Simulation summary

HSE06 run on ZnLaKS₃ (Pnma, no. 62) finished: calculated least direct gap = 3.35 eV, calculated band gap with spin-orbit coupling = 3.35 eV
r²SCAN run on Pd₂ScY (P4/mmm, no. 123) finished: interband ε2 (0.5 eV) = 11, interband ε2 (0.75 eV) = 6.0, interband ε2 (1 eV) = 10, interband ε2 (1.25 eV) = 13, interband ε2 (1.5 eV) = 11, interband ε2 (2 eV) = 6.3
r2SCAN+rVV10 run on Sr₄Sb₂N (I4/mmm, no. 139) finished: permittivity at 633 nm (ε1) = 5.4, permittivity at 633 nm (ε2) = 0.64
r2SCAN+rVV10 run on NH₄HCO₃ (Pccn, no. 56) finished: hole mass (along c) = 1.7 m_e, hole mass (along b) = 30 m_e
r2SCAN+U shifted to the HSE06 gap run on V₂TiLiO₆ (P1, no. 1) finished: refractive index at 589 nm (at 44° from b) = 2.70, refractive index at 589 nm (at 56° from b) = 2.83, refractive index at 589 nm (at 10° from a) = 2.99
r²SCAN run on Al₃NiLa (I4mm, no. 107) finished: formation energy = -0.57 eV per atom
r²SCAN run on GaAuRhBa₂ (P4/nmm, no. 129) finished: interband ε2 (0.5 eV) = 39, interband ε2 (0.75 eV) = 32, interband ε2 (1 eV) = 30, interband ε2 (1.25 eV) = 28, interband ε2 (1.5 eV) = 19, interband ε2 (2 eV) = 10
r2SCAN+U run on Pu₂Ba₅O₁₂ (P-1, no. 2) finished: sizes of spin moments (with spin-orbit coupling, Pu) = 1.14 μB